When an In atom (bonded to 6 O; 3.54 Å from the defect) at an O vacancy holding one H (charge +1; as H on metal; the missing O was bonded to 1 In and 2 Ga; nearest metals Ga at 1.9 Å, Ga at 1.9 Å, In at 2.7 Å, Zn at 3.4 Å and In at 3.5 Å) in In-Ga-Zn oxide (amorphous, 1:3:2 metal atomic ratio) is calculated with LAK on r²SCAN geometries (remark: such values missed their lab check, which had only other elements; a learned potential made the glass), the ¹¹⁵In C_Q is 92 MHz.
We ran rev-vdW-DF2 on a 5-layer stack of WSe2 in AbA BcB AbA CaC AbA stacking (sites lettered from the bottom, anions in capitals) (remark: not checked against measurements) and found that its interlayer gap d between layers 1 and 2 from the bottom, measured between facing atomic planes is 3.184 Å, its interlayer gap d between layers 2 and 3 from the bottom, measured between facing atomic planes is 3.184 Å, its interlayer gap d between layers 3 and 4 from the bottom, measured between facing atomic planes is 3.186 Å and its interlayer gap d between layers 4 and 5 from the bottom, measured between facing atomic planes is 3.186 Å.
When H$_{2}$O adsorbed on the Ir(111) surface is calculated with detailed balance with unit sticking on rev-vdW-DF2 (remark: this method missed its lab check on binding energies), the log10 of the desorption rate constant in s⁻¹ at 200 °C is 10.0, the log10 of the desorption rate constant in s⁻¹ at 300 °C is 10.8 and the log10 of the desorption rate constant in s⁻¹ at 400 °C is 11.3.
When the reaction MoCl5 → MoCl4* + Cl* on Ru(0001), with a full layer of H in fcc hollows (1.01 nm² cell) is calculated with optB88-vdW//r²SCAN+rVV10 (remark: r2SCAN+rVV10 missed its lab check on barriers), the ΔE$_{TS}$ (vs. separated reactants) is -0.38 eV.
We ran transition-state theory on r²SCAN+rVV10 on the reaction Si-O + HBr → Si-Br + H-O of one molecule with one Si-O bond in a-Si$_{2}$N$_{2}$O (attack on Si bonded to 3 O and 1 N, cleaving one typical 1.6 Å bond to O that bridges 2 Si at 145°) (remark: not checked against measurements; a learned potential made the glass; other bonds change too; may be several orders of magnitude too high; the attacked bond doesn't fully break; no tunnelling or back reaction) and found that its log₁₀ k (k in s⁻¹, from the reactant complex, 25 °C) is -5.0 and its base-10 logarithm of the per-bond reaction rate in s⁻¹ under equilibrium with the gas phase (p = 1 bar, T = 25 °C) is -63.1.
We ran hybrid DFT (HSE06) on polar orthorhombic (Pca21) ZrO$_{2}$ with Ca on 9.38% of the cation sites and compensating vacancies on 4.69% of the O sites (σ = 0, single SQS configuration, Zr$_{29}$Ca$_{3}$O$_{61}$) (remark: not checked against measurements; the polar phase is strongly distorted) and found that its theoretical energy band gap (counting any defect levels) is 5.33 eV.
We ran r²SCAN+rVV10//rev-vdW-DF2 on the reaction BH3* → BH2* + H* on Mo(110) precovered with 1.7 (CH3)3CN per nm² (1.75 nm² cell) (remark: the same calculation in rev-vdW-DF2 missed its lab check on clean surfaces' barriers) and found that its activation energy from the adsorbed reactant is 0.30 eV and its reverse activation barrier from the separately adsorbed products is 0.70 eV.
When HCl on the 2×1 reconstructed Ge(100) surface terminated by one H per dimer atom (associative (non-dissociative) adsorption at 0.78 nm⁻²) is calculated with r²SCAN+rVV10, the shortest nonbonded H···H distance between adsorbate and surface is 1.83 Å and the largest Δd(Cl-H) on adsorption is 0.014 Å.
When an ordered monolayer of the silanetriol C11H26O3Si (O-H* + R-Si(OH)3 → O-Si(OH)2R* + H2O, R = undecyl) on hydroxylated α-Al2O3(0001), with 15.3 bridging OH per nm² is calculated with BEEF-vdW on rev-vdW-DF2 geometries (remark: not checked against measurements; the silanes aren't cross-linked; a small difference, which magnifies errors), the reaction energy ΔE$_{r}$ per molecule inserted into the monolayer (from 3.41 to 5.11 molecules/nm², negative if downhill) is 0.8 eV.
We ran HSE06 + a hydrogenic model with r²SCAN's band mass on interstitial Na in zinc-blende GaSb (space group F-43m) (remark: an unsure finite-size correction; a lower state may be missing; spin-orbit coupling matters here, and is left out; this method missed its lab check) and found that its (+/0) defect level above the top of the valence band is 0.88 eV and its (+/0) defect level below the bottom of the conduction band is 0.00 eV.
We ran r²SCAN+rVV10 on GaMe3 adsorbed on amorphous SiO2 with 4.1 OH per nm² (associative (non-dissociative) adsorption at 0.69 nm⁻²) (remark: one small patch, and a learned potential made the glass; the surface is metastable, as it has a lower form) and found that its Bader net charge on the adsorbed molecule or its fragments is 0.02 e and its vacuum energy level shift on adsorption is -0.18 eV.
We ran HISS on a V_O defect in the vicinity of the interface between a-Al$_{2}$O$_{3}$ and the (11$\bar{2}$0) surface of ZnO (0.5 Å into the amorphous Al2O3 from interface 1, total charge +2, reaction: H in the O vacancy + H on a nearby anion → the vacancy + H2) (remark: one path at one site in one model; the products have a lower arrangement; not checked against measurements) and found that its E$_{a}$,rev is 0.36 eV and its ΔE$_{rxn}$ is 0.52 eV.
We ran hybrid DFT (HSE06) on Mg on Si's site in diamond cubic Si (space group Fd-3m) (net spin 3 μB at charge +1 and 2 μB at charge 0) (remark: the spin is unsure) and found that its (+/0) defect level above the top of the valence band is 0.20 eV and its (+/0) defect level below the bottom of the conduction band is 0.94 eV. Experimentally, Si (Fd-3m) has a defect level below the conduction band of 0.25 eV (for Mg, donor) and a defect level below the conduction band of 107.5 meV (for Mg, donor, optical ionisation energy).
When the pre-reaction complex of the gas-phase protolysis TiCl$_{4}$ + CH$_{3}$OH → Ti(CH$_{3}$O)Cl$_{3}$ + HCl (spin singlet) is calculated with PBE0-D3(BJ)//ωB97X-D3(BJ) (remark: not checked against measurements), the enthalpy at 298 K with respect to the infinitely separated reactants is -44.3 kJ/mol.
We ran PBEsol on HSE06 geometries on a substitutional sodium impurity at the indium site in bixbyite indium oxide (charge -1, spin 1/2, on the In site with 6 O at a mean 2.18 Å, about C1 symmetry, nucleus: O with 4 In at 2.13 to 2.25 Å, 2.69 Å from the atom with the most spin) (remark: this charge is never the stable one) and found that its isotropic ¹⁷O hyperfine constant A$_{iso}$ is -2.13 MHz, its uniaxial hyperfine constant b of the oxygen-17 nucleus (A∥ = a + 2b) is -13.6 MHz, its ¹⁷O quadrupole coupling constant is -2.15 MHz and its Voronoi spin population of the atom is 0.083 electrons.
We ran TASK on r²SCAN+rVV10 geometries on a zero-bias (short-circuit) capacitor with Ru(0001) contacts on both sides of a P21/c Hf$_{0.5}$Zr$_{0.5}$O$_{2}$(001) layer (8 cation planes thick, ordered alloy, clamped to the polar phase's lattice, twofold axis a along the polar phase's long axis, hcp Ru strained to fit the film, abrupt single-domain model) (remark: not checked against measurements; the electrode is strained by up to 5.9%) and found that its out-of-plane E-field magnitude inside the film is 0.0 MV/cm.
We ran ωB97M-V//ωB97X-D3(BJ) on the gas-phase dissociative electron attachment e⁻ + InMe2(NHMe) → InMe(NHMe)⁻ + CH3 (remark: not checked against measurements) and found that its thermochemical onset at 0 K is 1.23 eV.
When AlMe2Cl adsorbed on diamond(100)-(2×1), with one H on each dimer atom (associative (non-dissociative) adsorption at 0.99 nm⁻²) is calculated with r²SCAN+rVV10 (remark: not checked against measurements), the adsorption energy with respect to 1/2 (AlMe2Cl)2(g) is 0.26 eV.
We ran hybrid DFT (HSE06) on wurtzite GaN alloyed with Sc at 16.7% of cation sites, with Sc filling contiguous (0001) planes in turn (no applied stress or strain, modeled with a Ga$_{40}$Sc$_{8}$N$_{48}$ cell) (remark: not checked against measurements) and found that its thickness-extensional coupling factor squared, k_t² is 2.1 %.
We ran hybrid DFT (HSE06) on KNa2 (space group P63/mmc) (r2SCAN structure) (remark: a lower, magnetic state may exist) and found that its ⟨v$_{F}$⟩ is 8.10 ×10⁵ m/s.
When an O atom (bonded to 4 In and 1 Zn; 2.87 Å from the defect) at interstitial H (charge -1; as H on metal; nearest metals In at 1.9 Å, In at 1.9 Å, Zn at 2.8 Å, Zn at 2.9 Å and In at 3.1 Å) in a-InZnO (In:Zn = 5:1) is calculated with LAK on r²SCAN geometries (remark: such values missed their lab check; a learned potential made the glass; usually not the lowest form at this charge; includes a lasting rearrangement of the glass), the C_Q(¹⁷O) is 1.66 MHz.
We ran r²SCAN on HSE06 geometries on a substitutional oxygen impurity at the arsenic site in zincblende gallium arsenide (space group F$\bar{4}$3m, no. 216) (charge 0, spin 1/2, about C3v symmetry, nucleus: As with 4 Ga at 2.45 to 2.46 Å, 10.08 Å from the atom with the most spin, mean of 3 alike) (remark: this charge is never the stable one; the isotropic part lacks core polarization; in a test radical the isotropic part was over 25% off the all-electron value) and found that its ⁷⁵As isotropic hfcc is 10.4 MHz and its axial component T of the As-75 hyperfine tensor (A∥ = a$_{iso}$ + 2T) is -0.28 MHz.
When an O atom (bonded to 2 In and 2 Zn; 3.03 Å from the defect) at interstitial H (charge +1; as a hydroxyl; nearest metals Zn at 2.4 Å, Zn at 2.4 Å, In at 2.7 Å, In at 2.7 Å and In at 2.7 Å) in low-density amorphous structure of InGaZnO$_{4}$ at 5.24 grams per cubic centimetre is calculated with HSE06 on r²SCAN geometries (remark: such values missed their lab check; a learned potential made the glass), the C_Q(¹⁷O) is 1.62 MHz.
When cleavage fracture on (112) planes in molybdenum disilicide (MoSi$_{2}$) (space group I4/mmm, no. 139) (C11b structure, cleaved between layers 0.67 Å apart, both surfaces Si-terminated) is calculated with DFT (r2SCAN), the rigid decohesion energy at an opening of 0.15 Å is 0.170 J/m2, the rigid decohesion energy at an opening of 0.3 Å is 0.585 J/m2, the rigid decohesion energy at an opening of 0.45 Å is 1.139 J/m2, the rigid decohesion energy at an opening of 0.6 Å is 1.759 J/m2, the rigid decohesion energy at an opening of 0.67 Å is 2.056 J/m2 and the rigid decohesion energy at an opening of 0.8 Å is 2.604 J/m2.